{"formula": "InGaZnO4", "sg": "P2/m", "case": "Ag on Ga's site, Ga and Zn ordered in rows, charge -2, atom: Ga with 5 O at 1.87 to 1.99 Å, 3.2 Å from the defect", "xc": "HSE06 ΔSCF on r2SCAN geometries", "remark": "such values missed their lab check, which had only other elements", "change in gallium 2p binding energy from its perfect-crystal value [eV]": -1.11}
{"formula": "monoclinic gallium oxide", "case": "Va_O-Va_O complex, charge 0, on the O site with 3 Ga at 1.84 to 1.94 Å, atom: Ga with 5 O at 1.89 to 2.03 Å, 2.1 Å from the defect", "xc": "HSE06 ΔSCF on r2SCAN geometries", "remark": "such values missed their lab check, which had only other elements", "Ga 2p BE shift referenced to the same crystallographic site in the pristine host [eV]": 0.17, "Ga 2p core-level binding energy shift relative to the average over Ga sites in the perfect crystal [eV]": 0.13}
{"formula": "wurtzite gallium nitride", "sg": "P63mc", "case": "S_N-Va_Ga complex, charge -2, atom: Ga with 3 N at 1.92 to 1.94 Å and 1 S at 2.25 Å, 2.3 Å from the defect", "xc": "HSE06 ΔSCF on r2SCAN geometries", "remark": "such values missed their lab check, which had only other elements", "change in gallium 2p binding energy from its perfect-crystal value [eV]": -0.47}
{"formula": "amorphous Ga-Zn oxide (Ga:Zn = 1:5)", "case": "Ga atom (with a share of the trapped electrons; neighbours O at 1.82, 1.89 and 2.00 Å; nearest metal Zn at 2.39 Å; 3.39 Å from the defect) at interstitial H (charge -1; as a hydroxyl; nearest metals Ga at 2.4 Å, Zn at 2.5 Å, Zn at 2.5 Å, Zn at 2.6 Å and Zn at 3.0 Å)", "xc": "r2SCAN ΔSCF", "remark": "not checked against measurements; a learned potential made the glass; it may ionize in a larger cell; metals trap two of the electrons, and in HSE06 such forms are almost never as stable as charge +1; includes a lasting rearrangement of the glass; without the cell's charged background, about 0.2 eV higher per unit of positive charge", "EB(Ga 2p) − ⟨EB(Ga 2p, defect-free film)⟩ [eV]": -0.61}
{"formula": "amorphous In-Ga-Zn oxide (In:Ga:Zn = 1:3:2)", "case": "Ga atom (with a share of the trapped electrons; neighbours O at 1.85, 1.89 and 1.97 Å; nearest metal In at 2.64 Å; 1.71 Å from the defect) at an O vacancy (charge 0; the missing O was bonded to 3 In and 1 Ga; nearest metals Ga at 1.7 Å, In at 2.2 Å, In at 2.5 Å, In at 2.6 Å and Zn at 3.1 Å)", "xc": "HSE06 ΔSCF on r2SCAN geometries", "remark": "not checked against measurements; a learned potential made the glass", "EB(Ga 2p) − ⟨EB(Ga 2p, defect-free film)⟩ [eV]": -0.83}
{"formula": "amorphous In-Ga mixed oxide with a molar In-to-Ga ratio of 2:1", "case": "Ga atom (with a share of the trapped electrons; neighbours O at 1.88, 1.95 and 1.98 Å; nearest metal In at 2.60 Å; 2.37 Å from the defect) at interstitial H (charge -1; as a hydroxyl; nearest metals Ga at 2.4 Å, In at 2.7 Å, In at 2.8 Å, In at 2.8 Å and In at 3.2 Å)", "xc": "HSE06 ΔSCF on r2SCAN geometries", "remark": "not checked against measurements; a learned potential made the glass; it may ionize in a larger cell; metals trap two of the electrons, and in HSE06 such forms are almost never as stable as charge +1; without the cell's charged background, about 0.2 eV higher per unit of positive charge", "EB(Ga 2p) − ⟨EB(Ga 2p, defect-free film)⟩ [eV]": -0.48}
{"formula": "amorphous In-Ga-Zn-O (In:Ga:Zn = 4:2:3)", "case": "Ga atom (neighbours O at 1.79, 1.81, 1.87 and 1.88 Å; nearest metal Ga at 2.94 Å; 2.78 Å from the defect) at interstitial H (charge +1; as a hydroxyl; nearest metals Zn at 2.5 Å, Zn at 2.5 Å, In at 2.5 Å, Ga at 2.8 Å and Ga at 2.8 Å)", "xc": "HSE06 ΔSCF on r2SCAN geometries", "remark": "not checked against measurements; a learned potential made the glass; without the cell's charged background, about 0.2 eV higher per unit of positive charge", "EB(Ga 2p) − ⟨EB(Ga 2p, defect-free film)⟩ [eV]": 0.12}
{"formula": "amorphous In-Ga mixed oxide with a molar In-to-Ga ratio of 1:1", "case": "Ga atom (neighbours O at 1.89, 1.90, 1.92 and 2.05 Å; H at 1.71 Å; nearest metal Ga at 3.09 Å; 1.71 Å from the defect) at interstitial H (charge -1; as H on metal; nearest metals Ga at 1.7 Å, In at 2.0 Å, Ga at 3.3 Å, In at 3.3 Å and In at 3.4 Å)", "xc": "LAK ΔSCF on r2SCAN geometries", "remark": "not checked against measurements; a learned potential made the glass; usually not the lowest form at this charge; without the cell's charged background, about 0.2 eV higher per unit of positive charge", "EB(Ga 2p) − ⟨EB(Ga 2p, defect-free film)⟩ [eV]": -0.07}
{"formula": "amorphous In-Ga-Zn oxide (In:Ga:Zn = 1:2:1)", "case": "Ga atom (with a share of the trapped electrons; neighbours O at 1.84, 1.90 and 1.92 Å; nearest metal In at 2.67 Å; 1.55 Å from the defect) at an O vacancy holding one H (charge -1; as H on metal; the missing O was bonded to 2 In and 1 Ga; nearest metals Ga at 1.6 Å, In at 1.9 Å, In at 2.3 Å, In at 3.2 Å and Zn at 3.3 Å)", "xc": "LAK ΔSCF on r2SCAN geometries", "remark": "not checked against measurements; a learned potential made the glass; metals trap two of the electrons, and in HSE06 such forms are almost never as stable as charge +1; without the cell's charged background, about 0.2 eV higher per unit of positive charge", "EB(Ga 2p) − ⟨EB(Ga 2p, defect-free film)⟩ [eV]": -0.40}
{"formula": "amorphous In-Ga-Zn oxide (In:Ga:Zn = 1:1:2)", "case": "Ga atom (neighbours O at 1.82, 1.83, 1.84 and 1.85 Å; nearest metal Ga at 2.99 Å; 3.81 Å from the defect) at interstitial H (charge +1; as a hydroxyl; nearest metals Zn at 2.3 Å, Zn at 2.6 Å, Zn at 2.6 Å, In at 2.7 Å and In at 2.8 Å)", "xc": "LAK ΔSCF on r2SCAN geometries", "remark": "not checked against measurements; a learned potential made the glass; without the cell's charged background, about 0.2 eV higher per unit of positive charge", "EB(Ga 2p) − ⟨EB(Ga 2p, defect-free film)⟩ [eV]": -0.29}